formula & space group & functional & lattice constant a [Å] & lattice constant b [Å] & lattice constant c [Å] & density [g/cm³] & mean distance to the nearest neighbour [Å] & β of the conventional cell [°] \\
\hline
W2Mo2SSe7 & Pm & PBE+D3(BJ) & 5.649 & 3.263 & 12.70 & 8.118 & 2.499 & 90.01 \\